Within optB86b-vdW on r2SCAN geometries, Sn diffusion via vacancies in vanadium nitride in P-6m2 (substitutional on the N site, paired with a N vacancy, chemical potentials limited by the elemental phases or spontaneous vacancy formation, competing compounds neglected) (remark: the same calculation in r2SCAN missed its lab check; a structure wasn't relaxed in its final electronic state; an upper bound; diffusion in real samples may be far faster) is found to have an activation energy of diffusion with equilibrium vacancies (V-rich) of 4.02 eV and an activation energy of diffusion with equilibrium vacancies (N-rich) of 6.75 eV.

Within LAK on r2SCAN geometries, an In atom (bonded to 6 O at 2.07 to 2.62 Å) in amorphous In-Zn oxide (In:Zn = 1:1) (defect-free, quenched sample 7) (remark: such values missed their lab check, which had only other elements; a learned potential made the glass) is found to have a quadrupole coupling C_Q of ¹¹⁵In of 280 MHz.

A surface Hf atom (bonded to 6 O, and to C of the adsorbate; 2.0 Å below the adsorbate-free surface's top heavy atom) beside intact adsorbed hexafluoroacetylacetone (enol) on HfO2(-111) (monoclinic, hydroxylated, 2.3 terminal OH + 2.3 bridging OH + 2.3 H2O per nm²) (adsorption density 0.76 nm⁻²) was studied in r2SCAN+rVV10 (remark: at best metastable, as a reacted form is lower; a bond of the surface opens), where its shortest bond length Hf-O equals 2.04 Å, its longest bond length Hf-O equals 2.20 Å and its bond length Hf-C (to the adsorbate) equals 2.57 Å.

Within PBEsol ΔSCF on r2SCAN+rVV10 geometries, a Si atom (in C3H10NSi; bonded to N and 3 C) of reacted SiMe3(NHSiMe3) (split into C3H9Si (on Si) and C3H10NSi (on Si)) on clean NiSi(010) surface (indexed in Pnma with b as the shortest axis) (adsorption density 0.44 nm⁻²) (remark: not checked against measurements; the thin slab distorts; the surface is metastable, as it has a lower form; other products may be lower) is found to have a core-level Si 2p3/2 binding-energy shift (relative to Si bonded to N and 3 C in gaseous SiMe3(NHSiMe3), after adding the adsorbate-free surface's work function) of -0.76 eV.

Within RPBE//rev-vdW-DF2, the reaction Me-amd* → CH3NC(CH3)NCH2* + H* on Sc/Si-terminated ScSi(010) (axes c < a < b) (Me-amd: N,N'-dimethylacetamidinate) is found to have an activation barrier from the adsorbed reactant of 1.53 eV.

Within ωB97M-V/SMD//B3LYP-D4, the first transition state in the aqueous cleavage of the Ge-Si bond of Ge(OH)2-Si on an edge of a ten-atom cage cut from silicon and capped with H, as on a (100) face, with Si elsewhere (a cluster model of SiGe) by OH⁻ (3 further explicit waters, etchant at 1 mol/L, associative path; at this point: Ge-O forms) is found to have a Ge-Si Wiberg bond order (bond to the leaving group) of 0.93, an intrinsic atomic orbital charge on the central Ge of 0.90 e, an intrinsic atomic orbital charge on the leaving Si of 0.04 e and a Ge-O Wiberg bond order (forming bond) of 0.08.

An O atom (bonded to 3 Ga at 1.84 to 1.93 Å) in amorphous In-Ga-Zn oxide (In:Ga:Zn = 1:4:1) (defect-free, quenched sample 8) was studied in r2SCAN with semicore states (remark: such values missed their lab check; a learned potential made the glass), where its quadrupole coupling C_Q of ¹⁷O equals 5.80 MHz.

iPrOH adsorbed on bare Pt(111) (coverage 0.94 per nm², intact) was studied in r2SCAN+rVV10, where its deformation energy of the surface equals 0.03 eV, its deformation energy of the adsorbate equals 0.04 eV, its interaction energy of the deformed adsorbate and surface equals -0.98 eV and its nonlocal dispersion term of the adsorption energy equals -0.39 eV.

Within r2SCAN+rVV10, a parallel GaSe-type AlSe/ZrS2 heterobilayer (AlSe on top) in AbC/BccB stacking (site letters run upward, cations lowercase and anions uppercase, layers constrained to equal in-plane lattice constants) (remark: not checked against measurements) is found to have a valence band maximum relative to the vacuum above (at 0.28 of the way from Γ to K) of -6.057 eV, a share of the valence band maximum on layer 1 from the bottom of 8 %, a share of the valence band maximum on layer 2 from the bottom of 92 %, a conduction band minimum relative to the vacuum above (at M) of -5.175 eV, a share of the conduction band minimum on layer 1 from the bottom of 100 % and a share of the conduction band minimum on layer 2 from the bottom of 0.00 %.

Within HSE06 on r2SCAN geometries, an O atom (bonded to 1 In and 3 Zn; 3.68 Å from the defect) at an O vacancy holding two H (charge 0; as two H on metals; the missing O was bonded to 1 In and 3 Zn; nearest metals Zn at 1.9 Å, Zn at 2.0 Å, In at 2.1 Å, Zn at 2.7 Å and Zn at 2.9 Å) in amorphous In-Zn mixed oxide with a molar In-to-Zn ratio of 1:2 (remark: such values missed their lab check; a learned potential made the glass; the sign means little, as η is near 1) is found to have a quadrupole coupling C_Q of ¹⁷O of 2.93 MHz.

the surface reaction Si3H8(ads) → SiH3SiHSiH3(ads) + H(ads) on Co/Si-terminated CoSi(100) initially covered with CH2CHCH2 at 3.4 per nm² (A = 1.17 nm²) was studied in harmonic transition-state theory on RPBE//rev-vdW-DF2 (remark: the layer rearranges into a higher form than its reference, and a lower one may exist), where its log10 of the backward rate constant in s⁻¹ (300 °C, per site at unit coverages) equals 10.3 and its log10 of the reaction probability per collision from the gas (300 °C, if the layer doesn't block it) equals -14.2.

Within optB86b-vdW, an antiparallel bilayer of CdCl2 on ZrSe2 midway between AbC AcB and AbC BaC stacking (sites lettered from the bottom, anions in capitals, strained to a common lattice) (remark: not checked against measurements) is found to have an electrostatic potential step (vacuum above minus below) of 61.9 mV.

Within r2SCAN+rVV10, the band of the torsion of CH3 bonded to C (the higher in wavenumber of 2 such; one mode per cell) at the reacting site after the step SiH3(NiPr2) → SiH3* + NiPr2* on Ru(0001) (clean) (simulation cell of 1.0 nm²) (remark: such values missed their lab check in r2SCAN+rVV10; the product may have lower forms) is found to have a harmonic wavenumber of 358 cm-1 and a harmonic wavenumber with D in place of H of 285 cm-1.

Within HSE06 ΔSCF on r2SCAN geometries, a Ga atom (neighbours O at 1.80, 1.84, 1.86 and 1.86 Å; nearest metal Ga at 2.96 Å) in amorphous InGaZnO_x (In/Ga/Zn molar ratio 2/3/1) (quenched, defect-free, sample ID 7) (remark: not checked against measurements; a learned potential made the glass) is found to have a core-level Ga 2p binding-energy shift (relative to its element's mean in the defect-free film) of -0.25 eV.

Within LAK on r2SCAN geometries, a Ga atom (bonded to 4 O; 3.59 Å from the defect) at an O vacancy holding one H (charge -1; as H on metal; the missing O was bonded to 3 Ga and 1 Zn; nearest metals Ga at 1.6 Å, Ga at 1.7 Å, Ga at 2.3 Å, Zn at 2.6 Å and Ga at 3.4 Å) in amorphous Ga-Zn oxide (Ga:Zn = 5:1) (remark: such values missed their lab check; a learned potential made the glass; metals trap two of the electrons) is found to have a quadrupole coupling C_Q of ⁷¹Ga of 30.9 MHz.

An In atom (in CH3In; bonded to C, and to 3 O of the surface) of the adsorbed product of the step O-H* + O-InMe2* → (O)2InMe* + CH4 (earlier: InMe3 binds at O-H and loses Me as CH4) on hydroxylated α-Al2O3(0001) surface with 15.3 bridging OH groups per nm² (adsorption density 0.73 nm⁻²) was studied in PBEsol ΔSCF on r2SCAN+rVV10 geometries (remark: its lab check passed, but had no case like this; its calibration, in a metal, may not carry over; the product may have lower forms), where its core-level In 3d5/2 binding energy (from the vacuum level of the adsorbate-free surface, calibrated to one measured line) equals 448.55 eV.